Computed values

According to DFT (r2SCAN), HfPS [P4/nmm] has a formation energy from the elements of -1.3 eV per atom.
According to MACE-MPA-0 (machine-learned potential), MgIrAgAl [F-43m] has a formation energy from the elements of -0.4 eV per atom.
At the MS1 level, Sc3Pt2In [P4/mmm] shows a formation energy from the elements of -1.0 eV per atom.
At the DFT (PBEsol) level, Ni6Zn2C [Fm-3m] shows a formation energy from the elements of -0.2 eV per atom.
According to DFT-LDA, Cu2MoBr6 [R-3] (remark: doubtful: it includes the strain energy of another functional's geometry) has a formation energy from the elements of -0.6 eV per atom.
According to HSE06+D3(BJ), ordered AgBr0.5I1.25Cl0.25 [Cm] (remark: doubtful: it includes the strain energy of another functional's geometry) has a formation energy from the elements of -0.4 eV per atom.
At the TM level, Hf2ZrRuN4 [P-6m2] shows a formation energy from the elements of -1.1 eV per atom.
According to DFT (PBEsol), W3Ag [Cmmm] has a formation energy from the elements of 0.3 eV per atom.
At the SCAN level, TiRuAl2 [F-43m] shows a formation energy from the elements of -0.7 eV per atom.
According to WC, YCuS2 [P2/m] (remark: doubtful: it includes the strain energy of another functional's geometry) has a formation energy from the elements of -1.4 eV per atom.
According to DFT (PBEsol), K2Na2ZrS3Se [Cm] has a formation energy from the elements of -1.3 eV per atom.
At the optB88-vdW level, B6NP5 [P3m1] (remark: doubtful: it includes the strain energy of another functional's geometry) shows a formation energy from the elements of -0.4 eV per atom.
According to DFT (r2SCAN), La2InGe [P4/mmm] has a formation energy from the elements of -0.7 eV per atom.
At the PET-MAD-S 1.6 (machine-learned potential) level, SrPt3Al2 [P6/mmm] shows a formation energy from the elements of -1.1 eV per atom.
At the rVV10 level, Zr4Ta4AgAu3 [I4mm] (remark: doubtful: it includes the strain energy of another functional's geometry) shows a formation energy from the elements of -0.2 eV per atom.
According to DFT-LDA, CdZn6S7 [R3m] (remark: doubtful: it includes the strain energy of another functional's geometry) has a formation energy from the elements of -0.8 eV per atom.
According to hybrid DFT (HSE06), ordered HgS0.875Se0.125 [P3m1] (remark: doubtful: it includes the strain energy of another functional's geometry) has a formation energy from the elements of -0.2 eV per atom.
According to DFT (PBEsol), Li5HF4 [R-3m] has a formation energy from the elements of -2.4 eV per atom.
At the optPBE-vdW level, Cs2AlVTe4 [C2] shows a formation energy from the elements of -0.8 eV per atom.
At the DFT (PBEsol) level, Mg2Zn3O5 [I4/mmm] shows a formation energy from the elements of -1.9 eV per atom.
At the WC level, Sr4BaTe5 [I4/mmm] (remark: doubtful: it includes the strain energy of another functional's geometry) shows a formation energy from the elements of -1.8 eV per atom.
At the HSE06+D3(BJ) level, ordered AsSeI0.75Br0.25 [Cm] shows a formation energy from the elements of -0.3 eV per atom.
At the DFT-LDA level, Mo2IrNi [Cmmm] (remark: doubtful: it includes the strain energy of another functional's geometry) shows a formation energy from the elements of -0.1 eV per atom.
According to hybrid DFT (HSE06), Cu2SnO3 [Imm2] (remark: doubtful: it includes the strain energy of another functional's geometry) has a formation energy from the elements of -0.8 eV per atom.